DFT results

compound; system; theory; remark; shift of the vacuum level from the unmodified surface (against the potential deep in the slab) [eV]
H-passivated Si(110) slab, one H per top Si atom, with 4.8 HF per square nanometre adsorbed on it; 1.25 nm² surface cell; rev-vdW-DF2//r2SCAN+rVV10; "a rebuilt layer, which a real surface needn't reach; r2SCAN+rVV10 missed its lab check on level shifts"; 0.60
initially bare amorphous HfO2 surface at an adsorbed HCl coverage of 15.1 nm⁻²; 1.20 nm² surface cell; RPBE//r2SCAN+rVV10; "a rebuilt layer, which a real surface needn't reach; one patch of a glass that a learned potential made"; 1.13
(0001) face of α-quartz SiO2 with 9.7 geminal silanols per nm², after 3.5 OH per nm² were substituted by F; 1.44 nm² surface cell; rev-vdW-DF2//r2SCAN+rVV10; -; 0.18
initially bare amorphous Al2O3, after replacing 2.7 O per nm² by 2 Cl each; 1.11 nm² cell; HSE06//r2SCAN+rVV10; "a rebuilt layer, which a real surface needn't reach; one patch of a glass that a learned potential made"; 0.75
initially bare AlN(10-10) with 1.1 N per nm² removed and 3 Br put in place of each; 0.93 nm² surface cell; r2SCAN+rVV10; -; 0.99
initially clean β-Si3N4(10-10) surface after adsorption of 4.5 HCl molecules per nm²; 1.32 nm² surface cell; r2SCAN+rVV10; a rebuilt layer, which a real surface needn't reach; -0.55
restructured β-Ga2O3(010) surface, fluorinated with terminal and bridge-bonded F, onto which 4.4 HF per nm² have been adsorbed; 1.37 nm² surface cell; RPBE//r2SCAN+rVV10; a rebuilt layer, which a real surface needn't reach; -1.26
initially clean m-ZrO2(-111) after O → 2 Br exchange at 1.5 O sites per nm²; 1.33 nm² surface cell; RPBE//r2SCAN+rVV10; -; 0.77
anatase TiO2(001) bearing 4.7 terminal OH groups per nm², after uptake of 1.6 HF per nm²; 1.28 nm² surface cell; rev-vdW-DF2//r2SCAN+rVV10; a rebuilt layer, which a real surface needn't reach; -0.33
HCl-modified wurtzite ZnO(10-10) (6.0 molecules/nm² adsorbed on the clean surface); 1.34 nm² surface cell; HSE06//r2SCAN+rVV10; -; 1.55